## AsS3 [P321]
G0W0@r2SCAN (with r2SCAN's spin-orbit coupling added) results
calculated G0W0+SOC direct band gap: 3.79 eV
lowest direct bandgap relative to the fundamental bandgap (one-shot GW with spin-orbit interaction): 0.41 eV